{"formula": "TaTe2", "sg": "P-6m2", "xc": "OFR2", "density of states within about 0.4 eV of the Fermi level [states/eV per atom]": 0.725}
{"formula": "Ti4Cu3Ni3", "sg": "Cmme", "case": "2 + 2 superlattice", "xc": "hybrid DFT (HSE06)", "density of states within about 0.4 eV of the Fermi level [states/eV per atom]": 0.480}
{"formula": "Fe2CoGa4", "sg": "I4/mmm", "xc": "DFT-PBEsol", "remark": "doubtful: the average over energy may be far from the value at the Fermi level itself, and can even change the other way", "density of states within about 0.4 eV of the Fermi level [states/eV per atom]": 0.675}
{"formula": "W2CoIr", "sg": "Pmma", "case": "superlattice period 2 + 2", "xc": "DFT (LDA)", "density of states within about 0.4 eV of the Fermi level [states/eV per atom]": 0.806}
{"formula": "TiPd2Al", "sg": "P63/mmc", "xc": "DFT-PBEsol", "density of states within about 0.4 eV of the Fermi level [states/eV per atom]": 0.667}
{"formula": "Fe2Co2Ni3Pd3", "sg": "Pc", "case": "superlattice period 2 + 2", "xc": "DFT-PBEsol", "density of states within about 0.4 eV of the Fermi level [states/eV per atom]": 1.065, "spin polarisation near the Fermi level [%]": -61.37, "largest spin moment on one atom [μB]": 2.718}
{"formula": "Ba2Pt2InSnGe4", "sg": "P4mm", "case": "superlattice period 1 + 1", "xc": "HISS", "density of states within about 0.4 eV of the Fermi level [states/eV per atom]": 0.271}
{"formula": "Ni3Cu", "sg": "C2/m", "xc": "DFT (r2SCAN)", "density of states within about 0.4 eV of the Fermi level [states/eV per atom]": 0.978, "spin polarisation near the Fermi level [%]": -67.26, "largest spin moment on one atom [μB]": 0.660}
{"formula": "Ta2WAl", "sg": "P4/mmm", "xc": "DFT (LDA)", "density of states within about 0.4 eV of the Fermi level [states/eV per atom]": 0.609}
{"formula": "Nb2Ta2Co6AgIr", "sg": "R3m", "case": "1 + 1 superlattice", "xc": "BEEF-vdW", "density of states within about 0.4 eV of the Fermi level [states/eV per atom]": 1.358}
{"formula": "Zr6Al2BC", "sg": "Fm-3m", "case": "1 + 1 superlattice", "xc": "hybrid DFT (HSE06)", "remark": "doubtful: the average over energy may be far from the value at the Fermi level itself, and can even change the other way", "density of states within about 0.4 eV of the Fermi level [states/eV per atom]": 0.373}
{"formula": "Ti2As", "sg": "I4/mmm", "xc": "DFT (r2SCAN)", "density of states within about 0.4 eV of the Fermi level [states/eV per atom]": 0.679}
{"formula": "HfVSe4", "sg": "P-3m1", "case": "2 + 2 superlattice", "xc": "r2SCAN+D3(BJ)", "density of states within about 0.4 eV of the Fermi level [states/eV per atom]": 0.400, "spin polarisation near the Fermi level [%]": 73.99, "largest spin moment on one atom [μB]": 1.467}
{"formula": "ZnCoPd6", "sg": "P-6m2", "case": "1 + 1 superlattice", "xc": "optPBE-vdW", "density of states within about 0.4 eV of the Fermi level [states/eV per atom]": 1.168, "spin polarisation near the Fermi level [%]": -39.04, "largest spin moment on one atom [μB]": 1.980}
{"formula": "Mg2Y3Al", "sg": "P-3m1", "xc": "DFT-PBEsol", "density of states within about 0.4 eV of the Fermi level [states/eV per atom]": 0.866}
{"formula": "Sc4Hf2TlIn", "sg": "P4/mmm", "case": "superlattice period 1 + 1", "xc": "hybrid DFT (HSE06)", "density of states within about 0.4 eV of the Fermi level [states/eV per atom]": 0.755}
{"formula": "VWO4", "sg": "P21/m", "case": "superlattice period 4 + 4", "xc": "hybrid DFT (HSE06)", "remark": "doubtful: the cells may differ in a second way, such as a distortion that only some of them made, so their differences needn't come from the stated change", "density of states within about 0.4 eV of the Fermi level [states/eV per atom]": 0.132}
{"formula": "Sc4CuAuZnAl", "sg": "P3m1", "case": "3 + 3 superlattice", "xc": "DFT (r2SCAN)", "density of states within about 0.4 eV of the Fermi level [states/eV per atom]": 0.712}
{"formula": "RuWO4", "sg": "Cmmm", "case": "superlattice period 1 + 1", "xc": "WC", "density of states within about 0.4 eV of the Fermi level [states/eV per atom]": 0.497, "shear modulus (Hill average) [GPa]": 108.3, "Young's modulus (Hill average) [GPa]": 288.1, "highest zone-centre vibration of the computed cell [cm⁻¹]": 772.9, "Poisson's ratio (Hill average)": 0.330, "longitudinal speed of sound in a polycrystal [km/s]": 6.914}
{"formula": "hexagonal NbB2", "xc": "r2SCAN+SOC", "density of states within about 0.4 eV of the Fermi level [states/eV per atom]": 0.332}
{"formula": "YNi2Si2", "sg": "P4/nmm", "xc": "r2SCAN+rVV10", "density of states within about 0.4 eV of the Fermi level [states/eV per atom]": 0.486}
{"formula": "Ca2MgGa7", "sg": "P-4m2", "xc": "DFT-PBEsol", "density of states within about 0.4 eV of the Fermi level [states/eV per atom]": 0.260}
{"formula": "ordered Cr3Sn0.5Ge0.5", "sg": "P-6m2", "case": "superlattice period 1 + 1", "xc": "DFT-PBEsol", "density of states within about 0.4 eV of the Fermi level [states/eV per atom]": 1.231}
{"formula": "Th2CuAgP2O2", "sg": "P-4m2", "xc": "DFT (r2SCAN)", "density of states within about 0.4 eV of the Fermi level [states/eV per atom]": 0.030}